Simulation summary

formula, space group, system, theory, remark, result
open-framework elemental silicon (Si24), No. 63, -, r2SCAN, -, ΔHf 0.11 eV atom⁻¹
tetragonal Ir-Ti-Al compound Ir₂TiAl, No. 123, -, r2SCAN, -, modulus of rigidity (G) 122 GPa; Young's modulus 314 GPa
monoclinic bismuth scandium titanium oxide (BiSc₃Ti₅O₁₆), No. 12, -, r2SCAN, -, high-frequency dielectric constant ε∞ 5.22; wavenumber of the lowest optical phonon at the Γ point -81 cm⁻¹; highest Γ-point phonon frequency including LO–TO splitting 849 cm⁻¹
Hf2TiOs2Pt2, I4/mmm, -, r2SCAN, -, total magnetic moment per atom 0.00 μB per atom
orthorhombic Be₃Ge₂N₁₀Si₃Zn₂, No. 26, carriers: electrons, HSE06, -, "me* (HSE06, lightest direction) 0.35 m₀; me* (HSE06, heaviest direction) 0.74 m₀; conduction-band DOS effective mass from HSE06 0.41 m₀; assured DOS mass md* for electrons from HSE06 0.41 m₀; HSE06 Fermi surface complexity factor for electrons 0.9; assured Nv*K* for electrons (HSE06) 0.9"
hexagonal Ge₄K₃Na₃O, No. 186, -, r2SCAN, -, mass density 2.42 g/cm^3; energy relative to the most stable decomposition products 103 meV/atom; E_coh 2.67 eV atom⁻¹
orthorhombic calcium copper magnesium oxide (Ca₂₄CuMg₇O₃₂), No. 69, -, PBE0, -, mass density 3.49 g/cm^3; energy relative to the most stable decomposition products 90 meV/atom
orthorhombic magnesium ruthenium phosphide (MgRuP), No. 62, -, r2SCAN, -, ΔHf -0.69 eV atom⁻¹
pyrochlore O₇Pt₂Tm₂, -, -, HSE06, 4f levels left out, calculated smallest direct gap 3.84 eV; calculated band gap with SOC 3.25 eV
tetragonal titanium tantalum carbide (Ti₄TaC₅), No. 87, (3 1 0) slab, r2SCAN, -, workfunction 4.09 eV
trigonal C₂Cl₃SZr₄, No. 164, -, r2SCAN, -, mass density 4.62 g/cm^3; energy relative to the most stable decomposition products 35 meV/atom; E_coh 6.16 eV atom⁻¹; total density of states (TDOS) at EF 0.26 per eV per atom
Ag23S8Br8Cl, Pm, (110) surface, r2SCAN, perhaps lowered by a distortion, surface energy γ 0.22 J/m^2
Sc3Ni6Si2, Im-3m, -, r2SCAN, -, volume per atom 13.6 Å^3/atom
trigonal lithium platinum telluride (LiPt₄Te₄), No. 164, -, r²SCAN+D4, -, volume per atom 22.1 Å^3/atom
monoclinic C₆MoSb₂Ti₈, No. 8, -, r2SCAN, the magnetic order is undecided, max. atomic moment 0.09 μ_B; volume magnetization μ0M 0.03 T; spin polarization ratio at the Fermi energy (absolute value) 13 %; E(lowest non-FM order) − E(FM) 2 meV per magnetic atom
monoclinic barium lanthanum silver selenide (Ba₂LaAg₅Se₆), No. 12, -, an optimally tuned hybrid with spin-orbit coupling, -, calculated band gap Eg 2.36 eV
zinc metagermanate ilmenite, -, -, r²SCAN+rVV10, -, bulk modulus K 203 GPa
tetragonal zirconium arsenide (Zr₂As), No. 139, -, r²SCAN+rVV10, -, total magnetic moment per atom 0.00 μB per atom
orthorhombic Pd-Au-In compound Pd₈Au₇In₃, No. 65, (1 1 0) slab, r²SCAN+rVV10, -, workfunction 4.61 eV
Ba3TiO5, I4/mcm, -, "a learned potential, on slabs that it relaxed and DFT didn't", -, "area-weighted surface energy of the Wulff shape (MLIP-relaxed slabs, no DFT relaxation) 0.83 J/m^2; relative area of the predominant {hkl} family on the equilibrium crystal shape (ECS), from MLIP-optimized slabs without DFT reoptimization 58 %; Wulff shape flatness (MLIP-relaxed slabs, no DFT relaxation) 1; equilibrium morphology elongation (slabs optimised with an ML potential, not with DFT) 1.15; sphericity Ψ of the Wulff construction from slabs optimized with a machine-learned interatomic potential and not with DFT 0.92"
tetragonal tantalum nitride (Ta₂N₃), No. 115, -, r²SCAN-L, -, mass density 12.99 g/cm^3; total density of states (TDOS) at EF 0.21 per eV per atom
rhombohedral scandium titanium nitride (ScTi₂N₂), No. 166, -, r2SCAN, -, calculated band gap Eg 0.00 eV
monoclinic copper tin antimonide (CuSn₂Sb₃), No. 9, -, r²SCAN+rVV10, -, volume per atom 31.2 Å^3/atom
monoclinic AsS₂SbSe, No. 4, -, DD-r²SCANH with spin-orbit coupling, -, calculated band gap Eg 2.41 eV
monoclinic cesium lanthanum telluride (CsLaTe₂), No. 12, -, r²SCAN+rVV10, -, calculated smallest direct gap 1.95 eV
Cu3ZnAlSnO6, C2, (13-1) surface, r2SCAN, -, surface energy γ 0.89 J/m^2
rhombohedral Th-Pt compound ThPt₃, No. 166, -, r2SCAN, -, mass density 17.73 g/cm^3; energy relative to the most stable decomposition products 115 meV/atom; E_coh 6.78 eV atom⁻¹; total density of states (TDOS) at EF 0.32 per eV per atom
orthorhombic Er-Sc-Ni compound ErScNi, No. 62, -, BEEF-vdW, 4f moments left out, total magnetic moment per atom 0.00 μB per atom
monoclinic Ga₂O₁₃Si₅, No. 15, -, r²SCAN+rVV10, -, calculated band gap Eg 5.55 eV
Mg24PN15, R-3, (0001) surface, r2SCAN, -, surface energy γ 1.15 J/m^2
triclinic IO₄₇Ru₁₁Tl, No. 1, -, optB86b-vdW, -, total magnetic moment per atom 0.00 μB per atom
monoclinic N₂OSr₄, No. 10, (2 0 1̄) slab, r2SCAN, -, surface energy γ 0.52 J/m^2